DFT results

Crystal	Case	Functional	Remark	Result
the reaction Ru(cymene)(chd)* → Ru(cyclo[CH2CHCHCHCHCH])(cymene)* + H* on Ru(10-15) precovered with 5.9 CO per nm²	1.69 nm² cell, chd: 1,3-cyclohexadiene, cymene: p-cymene	harmonic transition-state theory on optB88-vdW//rev-vdW-DF2	the same calculation in rev-vdW-DF2 missed its lab check on clean surfaces' barriers; an adsorbate's ring lies on the surface, and has nearly left its metal; the barrier may be too high, as the path starts above the reactants' lowest state; may be too fast, as any rise to the separated fragments isn't counted	200 °C forward rate constant, log10(k/s⁻¹) 7.0; 300 °C forward rate constant, log10(k/s⁻¹) 8.1; 400 °C forward rate constant, log10(k/s⁻¹) 8.9
reaction Rh(acac)(cod)* → Rh(acac)* + cod* on Rh(211) precovered with 1.1 acac per nm²	1.78 nm² cell, acac: acetylacetonate, cod: 1,5-cyclooctadiene	harmonic transition-state theory on r²SCAN+rVV10//rev-vdW-DF2	the same calculation in rev-vdW-DF2 missed its lab check on clean surfaces' barriers; the barrier may be far too high, as the path may not begin at the reactant's lowest pose; close to its periodic image, so may depend on the cell's size; DFT didn't follow the whole path; the slab's lower magnetic state isn't used; may be too fast, as any rise to the separated fragments isn't counted	200 °C forward rate constant, log10(k/s⁻¹) 0.2; 300 °C forward rate constant, log10(k/s⁻¹) 2.5; 400 °C forward rate constant, log10(k/s⁻¹) 4.2; log10 γ (reaction probability per gas-phase collision with the surface, no blocking by the layer, 300 °C) 0.0